At the DFT-r2SCAN level, a crystalline HfRe/ZrO2 stack, with 7 interfacial O atoms per nm² (remark: a learned potential made the glass) shows a Φm,vac (separated metal slab) of 4.390 eV and an unrelaxed W_sep of 4.385 J/m^2.

At the r2SCAN with HSE06 band edges level, the Ti3Cu4/Si(110) contact (remark: this method failed its lab check) shows an electron injection barrier of 0.38 eV and a hole injection barrier of 0.74 eV.

According to r2SCAN+rVV10 with HSE06 band edges, a film of orthorhombic P(010) on tetragonal PdS(110) has a VBO (P relative to PdS) of 0.57 eV and a CBO (P relative to PdS) of 0.08 eV.

According to HSE06 with spin–orbit coupling, the In0.25Ga0.75As0.9375P0.0625/ZnS0.4375Se0.1875Te0.375 heterojunction, coherently strained to (110)-oriented GaAs has a VBO (In0.25Ga0.75As0.9375P0.0625 relative to ZnS0.4375Se0.1875Te0.375) of 0.603 eV, a calculated bandgap of In0.25Ga0.75As0.9375P0.0625 of 1.044 eV and a calculated bandgap of ZnS0.4375Se0.1875Te0.375 of 2.109 eV.

At the r2SCAN+rVV10 with HSE06 band edges level, a film of SiO2(110) [I-42d] on polar orthorhombic ZrO2(100) shows a VBO (SiO2 relative to ZrO2) of -1.25 eV and a CBO (SiO2 relative to ZrO2) of 1.07 eV.

At the r2SCAN+rVV10 level, orthorhombic perovskite CaMnO3(100) deposited on monoclinic InTaO4(110) shows a separation work of 2.09 J/m^2, a minimum interfacial distance of 1.84 angstrom and an interface dipole of -0.16 eV.

According to r2SCAN+rVV10 with HSE06 band edges, a film of orthorhombic perovskite YScO3(110) on hexagonal MoS2(0001) has a VBO (YScO3 relative to MoS2) of -0.59 eV and a CBO (YScO3 relative to MoS2) of 4.26 eV.

At the DFT-r2SCAN level, NiTl on amorphous ZrO2 (remark: a learned potential made the glass) shows a Φm,vac (separated metal slab) of 3.617 eV and an unrelaxed W_sep of 0.362 J/m^2.